Simulation summary

formula	case	functional	remark	result
amorphous SiO₂ with a surface OH density of 4.1 nm⁻²	C atom (in a molecule with no bond to the surface; bonded to 3 H and Hf; C-Hf 2.27 Å) of intact adsorbed HfCp2Me2, areal coverage of 0.69 per square nanometer	r²SCAN on r²SCAN+rVV10 geometries	one small patch, and a learned potential made the glass; the surface is metastable, as it has a lower form	ground-state Bader charge of C -0.49 e; QTAIM charge of C in the presence of the core hole, including the hole's charge -1.25 e; Bader electron gain ΔN of the adsorbate in response to core ionization (overestimates the transferred charge) 0.06
Si(100)-(2×1), with one Cl on each dimer atom	C atom (in C2H4; bonded to 2 H and C, and to Si of the surface; one of 2 alike) of reacted C2H4 (inserted into a surface Si-Si bond), coverage 0.85 per nm²	r²SCAN on r²SCAN+rVV10 geometries	other products may be lower	ground-state Bader charge of C -0.61 e; QTAIM charge of C in the presence of the core hole, including the hole's charge -1.36 e; Bader electron gain ΔN of the adsorbate in response to core ionization (overestimates the transferred charge) 0.41
pristine Ir(111)	C atom (bonded to H, 2 C and Mg; one of 4 alike) of intact adsorbed MgCp2, areal coverage of 0.98 per square nanometer	r²SCAN on r²SCAN+rVV10 geometries	partly dissociated, with a bond stretched by over 18%	ground-state Bader charge of C -0.17 e; initial-state C 1s CLS range over like atoms (max − min) 0.12 eV
hydroxylated monoclinic HfO₂(1̄11) surface (2.3 terminal OH/nm², 2.3 bridging OH/nm²)	C atom (bonded to H and 2 C; one of 2 alike) of intact adsorbed pyrrole, areal coverage of 0.76 per square nanometer	r²SCAN on r²SCAN+rVV10 geometries	-	ground-state Bader charge of C 0.11 e; QTAIM charge of C in the presence of the core hole, including the hole's charge -1.21 e; Bader electron gain ΔN of the adsorbate in response to core ionization (overestimates the transferred charge) 0.13; initial-state C 1s CLS range over like atoms (max − min) 0.17 eV